Simulation summary

Task: estimate the HSE06 hybrid DFT result for a Ge vacancy near the interface of SiO2 on Si0.5Ge0.5(001) strained to Si (6.4 Å into the Si0.5Ge0.5 from interface 1, at a site bonded to 2 Ge + 2 Si) (remark: one site in one model; shallow levels aren't counted; a nearby site is lower; a lower state of another sort isn't counted).
Answer: stable charge state at the VBM of Si$_{0.5}$Ge$_{0.5}$ 0.00 e and thermodynamically stable charge state at E$_F$ = E$_{CBM}$ in Si$_{0.5}$Ge$_{0.5}$ -2 e

Q: What does TASK give for a near-interface Si vacancy, HfO$_2$/SiO$_2$ on (001) Si$_{0.5}$Ge$_{0.5}$ strained to the Si lattice (7.4 Å into the Si0.5Ge0.5 from interface 1, the upper (001) face of Si0.5Ge0.5 against SiO2, at a site bonded to 4 Si) (remark: one site in one model; shallow levels aren't counted; the defect moves or rebonds away from this site; its rebonding leaves an atom further out short of a bond)?
A: The stable charge state at the VBM of Si$_{0.5}$Ge$_{0.5}$ is 1 e and the thermodynamically stable charge state at E$_F$ = E$_{CBM}$ in Si$_{0.5}$Ge$_{0.5}$ is -2 e.